Calculated properties

lithium metaborate [Cmc21] | DFT-HSE06 | total magnetic moment per atom 0.00 Bohr magnetons per atom
SrRa2F6 [P-3m1] | DFT-HSE06 | calculated minimum direct energy gap 7.99 eV | D_calc 6.02 g/cm³ | formation energy ΔE_cp relative to the most competing phases 27 meV per atom
AlGe2HTe [P3m1] | DFT-HSE06 | calculated minimum direct energy gap 1.77 eV
TaO2(ClO2) [Pm] | r2SCAN+rVV10 | average volume per atom 14.4 Å³ per atom
HfTl2As2O6 [R-3m] | DFT-HSE06 | calculated E_gap 3.63 eV
rucklidgeite (PbBi2Te4) [R-3m] | r2SCAN+rVV10 | static dielectric constant κ 88.9
SnHf2BaO6 [R3m] | r2SCAN with independent particles and HSE06's gap, where absorption reaches 1 per μm (remark: by direct transitions alone, 0.20 eV above the indirect gap) | photon energy at α = 1 × 10⁴ cm⁻¹ 4.56 eV
zinc(II) chloride [P3121] | DFT-PBEsol | maximum longitudinal piezoelectric modulus e_max 0.06 C m⁻² | maximum d_33 over all orientations 9.6 pC/N | max. g_33 over all orientations 186.5 mV m/N | max. piezoelectric d_shear over all cuts 21.2 pC/N | hydrostatic piezoelectric coefficient d_h 0.0 pC/N | maximum thickness-extensional electromechanical coupling coefficient k_t² 0.5 %